At the r²SCAN level, Sn substituting for V in LaVO4 (P21/c) (1 in 4) (remark: doubtful: two programs disagree under PBEsol) shows an energy of substitution of 6.83 eV.
At the SevenNet-l3i5 (machine-learned potential) level, N on the O site in rhombohedral Ca₃ZnO (R-3m) (1-in-7 replacement) shows an energy of substitution of 3.16 eV.
According to PBEsol, As on the Si site (site 1 of 3) in trigonal ZrTi₂Pt₃Si₃ (P3m1) (1-in-12 replacement) has an energy of substitution of 1.04 eV.
At the r²SCAN level, Co substituting for Fe in Zr3Fe (P4/mmm) (1 in 8) (remark: doubtful) shows an energy of substitution of -0.65 eV.
According to PET-OMAD-S (machine-learned potential), Sb substituting for Bi in RbMgBi (P4/nmm) (1 in 8) has an energy of substitution of -0.27 eV.
According to PBEsol, Ga substituting for Ta in Ba2BiTaO6 (R-3) (1 in 4) has an energy of substitution of 6.35 eV.
At the PBEsol level, Fe substituting for Zn in ZnMoO4 (P2/c) (1 in 4) shows an energy of substitution of 0.98 eV.
At the r2SCAN+D3(BJ)-ATM level, Sr substituting for La in LaCuHf2N4 (Cmcm) (1 in 6) shows an energy of substitution of 1.79 eV.
At the HSE06 level, Au on the Ag site in orthorhombic LaRhAgGa₂ (Cmme) (1-in-6 replacement) (remark: doubtful: it includes the strain energy of another functional's geometry) shows an energy of substitution of -0.94 eV.
According to r²SCAN, Be on the Al site (next to 4 As) in orthorhombic Al₃As₂Sb (Pmn2₁) (1-in-12 replacement) (remark: doubtful) has an energy of substitution of 1.33 eV.
According to HSE06, Pb on the In site in tetragonal AuAg₂In (P4/mmm) (1-in-8 replacement) has an energy of substitution of 0.65 eV.
According to r²SCAN, Sb on the Bi site in monoclinic Bi₂S₃O₁₂ (C2/c) (1-in-4 replacement) (remark: doubtful: the cell isn't fully relaxed) has an energy of substitution of 0.85 eV.
According to r2SCAN+SOC, Ag on the Pt site in tetragonal BaPtSnGe₂ (I4mm) (1-in-5 replacement) (remark: doubtful: it includes the strain energy of another functional's geometry) has an energy of substitution of 1.44 eV.
According to OFR2, Sn on the Si site in hexagonal WTi₂C₂Si (P6₃/mmc) (1-in-8 replacement) (remark: doubtful: it includes the strain energy of another functional's geometry) has an energy of substitution of 0.49 eV.
At the OFR2 level, Cl on the Se site (site 1 of 3) in orthorhombic Ag₃BiSe₄ (Pmn2₁) (1-in-16 replacement) (remark: doubtful: it includes the strain energy of another functional's geometry) shows an energy of substitution of -1.27 eV.
At the WC level, I on the Se site (3-fold site) in Chevrel-phase Mo₃Se₄ (1-in-16 replacement) (remark: doubtful: it includes the strain energy of another functional's geometry) shows an energy of substitution of -0.38 eV.